Calculated properties

HfF4(100) facet, reaction Hf(acac)3* + F* + Sn(acac)2(g) → Hf(acac)4* + SnF(acac)(g) at a top Hf atom (originally bonded to 6 F), simulation cell with a 1.52 nm² cross-section parallel to the surface by RPBE//r2SCAN+rVV10 (remark: not checked against measurements; a state may be metastable; crowded by its periodic images) -> energy of reaction for ligand uptake 1.38 eV
α-Al2O3, As-on-Al substitution, minimum-energy configuration at every charge state by DD-r2SCAN (remark: not checked against measurements) -> (+2/0) transition level above the valence band 5.08 eV, pressure coefficient of the (+2/0) transition level relative to the valence band maximum 22 meV/GPa, pressure coefficient of the (+2/0) transition level relative to the conduction band, as depth below the CBM 29 meV/GPa
a stack of amorphous HfO2 between Ru(0001) electrodes, interface 2 by DFT-HSE06 (remark: one small model of the interface; run without spin; this method failed its lab check) -> barrier for electron emission from the metal Fermi level to the oxide conduction band edge 2.70 eV
polar o-HfO2 with 3.12% of the cations replaced by Sr and 1.56% of the O sites left vacant as compensation, (111) film, +1% biaxial strain, Hf31SrO63 SQS cell, single domain, axis 1 = long axis, axis 3 ∥ P (fluorite reference) by r2SCAN+rVV10 (remark: not checked against measurements) -> stiffness coefficient C44 91 GPa, stiffness coefficient C55 83 GPa, stiffness coefficient C66 120 GPa
AlN(10-10), with one NH2 on each top Al and one H on each top N, after replacing 6.5 NH2 per nm² by F, simulation cell with a 0.93 nm² cross-section parallel to the surface by r2SCAN+rVV10 -> total number of ruptured back bonds in the cell 0.0
C15 Mo2Zr (Fd-3m), r²SCAN geometry by LAK + Boltzmann transport with a constant mean free path (remark: the same calculation in r2SCAN missed its lab check) -> apparent Hall density at T = 295 K based on the magnitude of the average RH 49.7 ×10²² cm⁻³, Hall mobility at 295 K divided by the mean free path in nm 0.102 cm²/(V s)
4H-SiC (P63mc), complex of a Cl-on-C substitution and a F interstitial, minimum-energy configuration at every charge state by DFT-r2SCAN (remark: not checked against measurements) -> Ω_rel at q = 0 20.1 Å3, formation energy sensitivity to equibiaxial tensile strain in the (001) plane for the defect with charge 0, ∂E_form/∂ε -524 meV/%, strain sensitivity of the defect formation energy under [100] uniaxial tensile stress, signed minimum over orientations (q = 0) -241 meV/%, dE_f/dε for uniaxial stress ∥ [100] (ε > 0 in tension, q = 0, max. over orientations) -178 meV/%
*SiHF3 → *SiHF2 + *F on CoSi2(111) (Si-terminated) by optB88-vdW//rev-vdW-DF2 (remark: the same calculation in rev-vdW-DF2 missed its lab check) -> activation barrier relative to the adsorbed reactant 0.99 eV, ETS − E(gas-phase reactant) 0.72 eV
SiF2I2 adsorbed on Si-terminated tetragonal MoSi2(112) by RPBE//rev-vdW-DF2 (remark: the same calculation in rev-vdW-DF2 missed its lab check) -> Ead (negative = bound) 0.26 eV, E_form using HF, SiH4, HI and H2 gases as references -3.11 eV
amorphous Si3N4 with 4.3×10¹⁴ cm⁻² NH2 and 4.3×10¹⁴ cm⁻² NH, reaction N-H* + Ru(EtCp)(dmpd) → N-Ru(EtCp)* + Hdmpd (Ru(EtCp)(dmpd) = (2,4-dimethylpentadienyl)(ethylcyclopentadienyl)ruthenium) at a full inhibitor layer of acetylacetone (enol) (bound by Hacac + NH2* → C5H7O2* + NH3; 3.4 per nm²), less one molecule per cell,, cell footprint 1.16 nm² by r2SCAN+rVV10 (remark: not checked against measurements; a higher saddle may lie on the way; from a constrained structure, not a true saddle; its edge-sharing tetrahedra may be unusually reactive; one patch of a glass that a learned potential made; the constraint may raise the top; the slab has a lower form) -> ΔE‡ relative to the separated reactants 2.04 eV, TS energy on the inhibited surface relative to that on the uninhibited surface, each at its best site 1.73 eV
H interstitial near the amorphous Al2O3/amorphous InGa3Zn2O8 interface, site in a-InGa3Zn2O8 at 1.3 Å from interface no. 2, bound to 1 O in the +1 state and to 1 Ga plus 1 In in the -1 state by TASK (remark: one site in one model; shallow levels aren't counted) -> stable charge state q for any EF in the a-InGa3Zn2O8 gap 1 e
amorphous 2:3:1 indium-gallium-zinc oxide, O vacancy (charge +1; the missing O was bonded to 2 In and 2 Ga; nearest metals Ga at 1.8 Å, Ga at 2.1 Å, In at 2.2 Å, In at 2.5 Å and Zn at 3.3 Å) by HSE06 on r2SCAN geometries (remark: not checked against measurements; a learned potential made the glass; this form is never the stable one in HSE06) -> rms width of the whole ESR spectrum from In, Ga and H hyperfine coupling 96.4 mT, overall ESR hyperfine broadening from In, Ga and H nuclei (standard deviation σ, single dominant nucleus excluded) 30.8 mT, spin participation number divided by the number of atoms in the cell (N ≈ 170) 0.038
dissociative attachment process e + RhFCl → Cl⁻ + RhF in the gas phase by CCSD(T)//ωB97X-D3(BJ) (remark: not checked against measurements) -> 0 K thermochemical limit for the reaction 0.04 eV
Si-rich hydrogenated amorphous silicon nitride (a-SiN:H, 13 at.% H, Si52N56H16 supercell), reaction Si-Si + H2O → Si-OH + H-Si of one molecule with one Si-Si bond, lowest among the bonds of this kind examined by r2SCAN+rVV10 (remark: this method missed its lab check on reaction energies; the glass is a bond-switching model) -> reaction energy relative to the gas-phase molecule and the pristine glass (negative = exothermic) -3.05 eV
α-quartz SiO2 (P3221), Hg-on-Si substitution, minimum-energy configuration at every charge state by DFT-HSE06 (remark: a doubtful state; depends on the cell's size; not checked against measurements) -> algebraically smallest eigenvalue of Pij, the elastic dipole tensor, in the 0 charge state (positive if the crystal expands) -6.1 eV, second-largest principal component of the elastic dipole tensor for charge state 0 (positive if the defect expands the lattice) 10.9 eV, P1 in the 0 charge state (elastic dipole principal values ordered P1 ≥ P2 ≥ P3, positive for dilatation of the crystal) 20.2 eV
ligand redistribution GeCl4(g) + Al(C2H5)3(g) → GeCl3CH2CH3(g) + Al(C2H5)2Cl(g) by transition-state theory with Eckart tunneling on ωB97M-V//ωB97X-D3(BJ) (remark: not checked against measurements) -> log10 of the high-pressure-limit rate constant (cm³ molecule⁻¹ s⁻¹) at 100 °C -22.4, log10 of the high-pressure-limit rate constant (cm³ molecule⁻¹ s⁻¹) at 200 °C -21.0, log10 of the high-pressure-limit rate constant (cm³ molecule⁻¹ s⁻¹) at 300 °C -20.0, log10 of the high-pressure-limit rate constant (cm³ molecule⁻¹ s⁻¹) at 400 °C -19.3
scission of SiCl2F2* into SiCl2F* and F* on the (100) face of the δ phase of Ni2Si terminated by Ni (axes b < a < c) by rev-vdW-DF2 (remark: not checked against measurements) -> ΔE of reaction with adsorbates at infinite separation -0.25 eV
SiH2Cl2 adsorbed on the clean C54 TiSi2(001) surface, molecular adsorbate, areal density 0.64 nm⁻² by r2SCAN+rVV10 (remark: the thin slab distorts; the surface is metastable, as it has a lower form; at best metastable, as a reacted form is lower in r2SCAN+rVV10) -> nearest adsorbate Si–surface Si bond distance 2.58 Å, shortest Si(adsorbate)-Ti(surface) bond length 2.57 Å, shortest H(adsorbate)-Ti(surface) bond length 1.85 Å, largest Δr(Si–H) upon adsorption 0.223 Å, largest Δr(Si–Cl) upon adsorption 0.073 Å
orthorhombic MoGe2, DFT-r2SCAN optimised structure, b0 < a0 < c0 by LAK -> ballistic-limit conductance per cross-sectional area, current crossing the (001) plane 0.0571 ×10¹⁵ S/m², ballistic-limit conductance per cross-sectional area, current crossing the (100) plane 0.0586 ×10¹⁵ S/m², ballistic-limit conductance per cross-sectional area, current crossing the (010) plane 0.0597 ×10¹⁵ S/m², ballistic-limit conductance per cross-sectional area, current crossing the (110) plane 0.0600 ×10¹⁵ S/m², ballistic-limit conductance per cross-sectional area, current crossing the (101) plane 0.0605 ×10¹⁵ S/m², ballistic-limit conductance per cross-sectional area, current crossing the (011) plane 0.0603 ×10¹⁵ S/m²
amorphous 1:2:1 indium-gallium-zinc oxide, O atom (bonded to 1 In and 3 Zn; 3.37 Å from the defect) at an O vacancy (charge 0; the missing O was bonded to 1 In, 1 Ga and 1 Zn; nearest metals Ga at 1.6 Å, Zn at 1.8 Å, In at 2.0 Å, Zn at 3.4 Å and Ga at 3.5 Å) by DFT-r2SCAN (remark: not checked against measurements; a learned potential made the glass; with the core hole its sign may differ) -> initial-state contribution to the O 1s binding energy shift from the average over O atoms in the defect-free film 0.09 eV, initial-state oxygen 1s core-electron binding energy minus that of the same atom without the defect 0.01 eV
Al8Mo3 (amorphous), melt-and-quench method by r2SCAN on PBEsol geometries (remark: a learned potential made the glass) -> approximate aluminum share of the summed partial densities of states at the Fermi energy 14 %, approximate molybdenum share of the summed partial densities of states at the Fermi energy 86 %
Si, complex of N on a lattice site and an O interstitial, charge 0, spin 1/2, about C1 symmetry, nucleus: N with 3 Si at 1.79 to 1.85 Å, part of the defect, 3.21 Å from the atom with the most spin by PBEsol on HSE06 geometries -> isotropic hyperfine parameter A_iso of ¹⁴N 25.3 MHz, b(¹⁴N) in A∥ = a + 2b 1.05 MHz, e²Qq/h (¹⁴N) -2.47 MHz, Voronoi spin population of the atom 0.048 electrons
unpassivated, adsorbate-free Si(001) surface, 2×1, reaction PH3(g) → PH2* + H* (dissociative adsorption) at neighbouring atoms of two dimers in one row (bare Ge and bare Ge), cell cross-section 2.36 nm² parallel to the surface by transition-state theory on rev-vdW-DF2//r2SCAN+rVV10 (remark: r2SCAN+rVV10 missed its lab check on barriers; a higher saddle may lie on the way; the adsorbed state is at another site; the path was followed in a higher electronic state) -> log10 of the rate coefficient in s⁻¹ for crossing the barrier out of the adsorbed state at 400 °C 5.2, log10 of the rate coefficient in s⁻¹ for crossing the barrier out of the adsorbed state at 600 °C 6.9, log10 of the rate coefficient in s⁻¹ for crossing the barrier out of the adsorbed state at 800 °C 7.9, log10 of the rate coefficient in s⁻¹ for crossing the barrier out of the adsorbed state at 1000 °C 8.7
tausonite (TiSrO3), C-on-Sr substitution by r2SCAN with HSE06 band edges (remark: the host's gap is unsure) -> (+2/0) transition level above the valence band 3.21 eV, (+2/0) transition level below the conduction band 0.12 eV
aqueous cleavage of the Si-F bond of Si(OH)3-F by water (helped by NH4⁺), 3 extra explicit H2O, [etchant] = 1 M, associative pathway by ωB97M-V/SMD//B3LYP-D4 (remark: this method missed its lab check; in ωB97M-V/SMD it lies below a neighboring minimum, so is no barrier from that side) -> Gibbs free energy change from the isolated reactants to the second transition state (hydrogen transfer) at 25 °C 48.3 kJ/mol
aqueous reaction H3PO4 + Zn(OH)(OIn(OH)2(H2O))(H2O)2 → P(O)(OH)2(OIn(OH)2(H2O)) + Zn(OH)2(H2O)2, undissociated species, c = 1 mol/L, pure H2O as implicit solvent only by ωB97M-V/SMD//B3LYP-D4 (remark: checked against only a few measurements) -> ΔG of reaction (25 °C) 14.2 kJ/mol, Eel(products) − Eel(reactants) 24.5 kJ/mol
monoclinic (P21/c) HfO2 with Al on 12.5% of the cation sites and Nb on 12.5% of the cation sites, stress-free, one quasi-random Hf24Al4Nb4O64 cell by r2SCAN+rVV10 -> volumetric mass density 9.022 g/cm³, effective polar vibrational mode frequency 340 cm-1
rhodium silicide RhSi (Pnma), (100) face, outer planes as cut: Rh2/Si/Si/Rh2 at depths of 0.0/1.0/1.8/2.8 Å, axes: 5.6 × 3.1 × 6.4 Å by rev-vdW-DF2 (remark: not checked against measurements) -> work function Φ 4.78 eV
oxygen transfer from adsorbed HCO to the N-terminated ε-TaN(10-11) surface to form adsorbed CH by rev-vdW-DF2 (remark: not checked against measurements) -> ΔE of reaction with adsorbates at infinite separation -1.44 eV
elementary step Al(CH3)I* + * → Al(CH3)* + I* on Mo(110) by rev-vdW-DF2 (remark: an earlier saddle may be higher) -> length of the breaking Al-I bond in the transition state 4.40 Å, imaginary frequency of the transition state (magnitude, rigid slab) 69 cm-1, net Bader charge of the adsorbate at the transition state 0.07 e, ZPVE correction to the forward barrier height -0.01 eV
gas-phase reaction ZrMe4 + H2O → ZrMe3(OH) + CH4 by transition-state theory on ωB97M(2)//PBE0-D3(BJ) (remark: not checked against measurements; the reactants first form a complex; the barrier from the reactants' complex may be much higher) -> lg(k′/s⁻¹) at 200 °C and 100 Pa coreactant partial pressure, pseudo-first-order 4.1, lg(k′/s⁻¹) at 300 °C and 100 Pa coreactant partial pressure, pseudo-first-order 3.9, lg(k′/s⁻¹) at 400 °C and 100 Pa coreactant partial pressure, pseudo-first-order 3.8
bare, unpassivated (100) TiN, surface N atom (bonded to 5 Ti, and to Hf of the adsorbate; 0.1 Å above the adsorbate-free surface's top heavy atom) beside the adsorbed product of the step HfCl4 → HfCl3* + Cl*, areal coverage of 0.86 per square nanometer by r2SCAN+rVV10 (remark: the program warned about the relaxation's electronic state; the product may have lower forms) -> d_min(N–Ti) 2.10 Å, longest N–Ti bond length 2.24 Å, bond length between surface N and adsorbate Hf 2.02 Å